Calculated properties

r2SCAN meta-GGA predicts that orthorhombic LiCuS (Cmme) has a lowest direct bandgap of the r²SCAN bands used as model input of 2.00 eV.
r2SCAN meta-GGA predicts that KSnP (R3m) has a lowest direct bandgap of the r²SCAN bands used as model input of 1.34 eV.
r2SCAN meta-GGA predicts that rhombohedral Li<sub>3</sub>BaCd<sub>2</sub>P<sub>3</sub> (R3m) has a lowest direct bandgap of the r²SCAN bands used as model input of 1.15 eV.
r2SCAN meta-GGA gives yellow mercury(II) iodide (Cmc2<sub>1</sub>) a lowest direct bandgap of the r²SCAN bands used as model input of 2.21 eV. When HgI2 (red tetragonal, P42/nmc) is measured, the band gap is 2.1 eV (300 K).
r2SCAN meta-GGA gives tetragonal SnBrF (P4/nmm) a lowest direct bandgap of the r²SCAN bands used as model input of 2.33 eV.
r2SCAN meta-GGA gives rhombohedral Cd<sub>3</sub>SCl<sub>4</sub> (R3m) a lowest direct bandgap of the r²SCAN bands used as model input of 2.46 eV.
r2SCAN meta-GGA gives tetragonal NaMgSb (P4/nmm) a lowest direct bandgap of the r²SCAN bands used as model input of 1.64 eV.
r2SCAN meta-GGA predicts that tetragonal HgInAlTe<sub>4</sub> (I-4) has a lowest direct bandgap of the r²SCAN bands used as model input of 1.40 eV.
r2SCAN meta-GGA predicts that monoclinic NaAsTe<sub>2</sub> (C2/c) has a lowest direct bandgap of the r²SCAN bands used as model input of 0.91 eV.
r2SCAN meta-GGA gives 2H-LiNbSe<sub>2</sub> a lowest direct bandgap of the r²SCAN bands used as model input of 1.50 eV.
r2SCAN meta-GGA predicts that ZnGa2AsP2H3Se (Pm) has a lowest direct bandgap of the r²SCAN bands used as model input of 2.01 eV.
r2SCAN meta-GGA predicts that cubic Nb<sub>3</sub>Sb<sub>2</sub>Se<sub>5</sub> (I-43m) has a lowest direct bandgap of the r²SCAN bands used as model input of 1.19 eV.